Computed values

A neutral vacancy on the barium sublattice in BaAu3Ga2 [P6/mmm, no. 191] (36-atom cell) was studied in GGA-PBEsol, where its density of states within about 0.4 eV of the Fermi energy equals 0.416 states/eV per atom. Nitrogen-site boron in Z phase (NbCrN) (1 in 8) was studied in vdW-DF3-opt1, where its density of states within about 0.4 eV of the Fermi energy equals 0.415 states/eV per atom. Pd substituting for Ag (next to 5 Ag, 4 Au and 3 In) in Au2Ag3In2 [C2/m] (1 in 12) was studied in BEEF-vdW, where its density of states within about 0.4 eV of the Fermi energy equals 0.273 states/eV per atom. Within LAK, Nb5Ge3 [P63/mcm, no. 193] is found to have a density of states within about 0.4 eV of the Fermi energy of 0.638 states/eV per atom.